monoclinic HfO<sub>2</sub>, Sn<sub>Hf</sub>-Lu<sub>Hf</sub> pair, charge +1, spin 1, about C1 symmetry, nucleus: Hf with 7 O at 2.01 to 2.34 Å, 3.77 Å from the atom with the most spin; r2SCAN on HSE06 geometries (remark: the isotropic part lacks core polarization); isotropic ¹⁷⁷Hf hyperfine coupling a: -11.3 MHz; axial ¹⁷⁷Hf hyperfine coupling b (A∥ = a + 2b): 0.60 MHz